Calculated properties

## HfSeS (Cm), Sb substituting for Se (site 1 of 2), 11.1% Sb
PBE+D3(BJ) results
remark: doubtful
total spin moment m$_{s}$ of the cell: 0.481 μB
max. atomic spin moment m$_{s}$: 0.088 μB

## Li$_{2}$AgBr$_{3}$ (C2/m, #12)
PBE+D3 results
computed lowest direct band-gap energy E$_{dir}$: 2.691 eV